DFT results

compound, symmetry, case, functional, result
Ni2WO6 (nickel tungsten oxide), P-1, -, r2SCAN+U, enthalpy of formation -1.49 eV per atom
intermetallic Hf2Fe3Co, R-3m, -, DFT-r2SCAN, enthalpy of formation -0.26 eV per atom
Hf2Mo2N (hafnium molybdenum nitride), P3, -, DFT-r2SCAN, enthalpy of formation -0.75 eV per atom
YMo2N3 (yttrium molybdenum nitride), P-62m, -, DFT-r2SCAN, enthalpy of formation -1.00 eV per atom
NaSbO(O2), C2/m, -, DFT-r2SCAN, enthalpy of formation -1.09 eV per atom
Sr3RuO5 (strontium ruthenium oxide), C2/c, -, DFT-r2SCAN, site magnetic moment (max.) 1.11 μ_B; J_s 0.00 T; E(lowest non-FM order) − E(FM) -7 meV per magnetic atom
intermetallic LiYCo2Al2, Imm2, -, DFT-r2SCAN, calculated energy band gap 0.00 eV
Ca3RuO5 (calcium ruthenium oxide), P-1, -, DFT-r2SCAN, total magnetic moment per atom 0.00 μ_B/atom
intermetallic Lu6Co19Ru4, F-43m, "double counting: fixed, kelvin: 600", PBEsol+DMFT at 600 K with a fixed double counting, "magnetic-ion character at the poorer band edge in DMFT, set to 0 if gapless or if a wide band determines the gap 0.00 %"
Cu2ZnO4, I41/amd, -, r2SCAN+U, B_0 99 GPa
BaIn2Ge2As2, Cmcm, -, r2SCAN+rVV10, enthalpy of formation -0.35 eV per atom
TiGe3N5, Pnma, -, DFT-r2SCAN, total magnetic moment per atom 0.00 μ_B/atom
SrZr2VN5 (strontium zirconium vanadium nitride), P2_1, -, DFT-r2SCAN, ρ_calc 5.60 g/cm3; formation energy with respect to competing phases 45 meV per atom; atomization energy per atom 6.14 eV per atom
Sr2PtI2, P-3m1, -, r2SCAN+rVV10, B_0 19 GPa
intermetallic Nb3Mn, Pm-3n, -, DFT-PBEsol, calculated energy band gap 0.00 eV
RuV2O5, P21/c, -, DFT-HSE06, volume 10.1 Å³/atom